Simulation summary

| crystal | space group | case | functional | remark | binding energy Eb (positive values indicate an attractive interaction) [eV] |
|---|---|---|---|---|---|
| Mo | Im-3m | Mn_Mo–Mn_Mo defect pair, 108-site supercell, r = 4.48 Å, lattice-site spacing 4.46 Å, 2 shared neighbours of the host, ↑↑ moments | r²SCAN | this method missed its lab check on indium's pairs in Cu and Ag; the functionals find different magnetic states; this functional magnetizes the host in some of these cells, perhaps spuriously | -0.010 |